HfCoRhAl in No. 216 / r²SCAN + spin-orbit coupling / orbital moments (spins along a, Rh) 0.004 μB
SrAu2Ga5 in No. 12 / r²SCAN / quadrupole coupling size (Au) 144 MHz / highest NQR line (Au) 72.6 MHz
Ti4GaAl3 in No. 47 / r²SCAN / universal anisotropy index 0.79
CaIrAl4 in Pmma / r²SCAN / field gradient Vzz (Ir) -6.72 ×10²¹ V/m² / field gradient's asymmetry (Ir) 0.58